Calculated properties

| formula | symmetry | case | method | remark | result |
|---|---|---|---|---|---|
| MgZn₅S₃Se₃ | P3m1 | on the lattice of CdZn5S3Se3 | GGA-PBEsol | - | computed VBM–CBM gap 1.36 eV |
| WAl | Fd-3m | - | r²SCAN+SOC | - | D(E) averaged from about 0.2 eV below to about 0.2 eV above E_F 0.178 states/eV per atom |
| Ba₃MoO₆ | C2/m | - | HISS+SOC | - | computed smallest direct gap 4.461 eV; direction-averaged hole mass m_h (harmonic mean) 1.677 m_e; isotropic shear modulus μ (Hill approximation) 24.12 GPa; E_VRH 67.19 GPa; ν (Hill average) 0.393; aggregate compressional wave velocity V_P 4.756 km/s |
| MgLaAgGe2 | F222 | - | HSE | - | cell volume per atom 21.6 A^3/atom |
| CsOsF₆ | R-3m | +1.2% shear strain between [1-100] and [11-20] | HSE12s | - | largest atomic spin magnetic moment 1.772 Bohr magnetons; E(ε) − E(0) 0.060 meV atom⁻¹; shear stress 0.085 GPa |
| LaIrZn | P-6m2 | +1.6% uniaxial strain along [1-100] | SOGGA | - | cell volume per atom 21.0 A^3/atom |
| AgPt₃ | Pmmm | on the lattice of RhPt3 | r²SCAN+rVV10 | - | D(E) averaged from about 0.2 eV below to about 0.2 eV above E_F 1.184 states/eV per atom; avg. Fermi velocity v_F 3.153 10⁵ m/s |
| MgSc2HfN4 | P2/m | - | r²SCAN | - | shortest Sc–X distance (X in the first shell) 2.217 Å; maximum distance from Sc to its first-shell neighbors 2.271 Å |
| Rb₄RhO₄ | C2/m | - | SCAN+rVV10 | doubtful: it includes the strain energy of another functional's geometry | formation energy from the elements -1.38 eV per atom |
| MgCdPt2In2 | P-4m2 | - | WC | - | D(E) averaged from about 0.2 eV below to about 0.2 eV above E_F 0.415 states/eV per atom |
| CrB-type YSi | Cmcm | - | LDA | - | D(E) averaged from about 0.2 eV below to about 0.2 eV above E_F 0.551 states/eV per atom; avg. Fermi velocity v_F 4.129 10⁵ m/s |
| Pb₄HgS₃Se₂ | I4mm | - | r²SCAN+SOC | - | D(E) averaged from about 0.2 eV below to about 0.2 eV above E_F 0.050 states/eV per atom |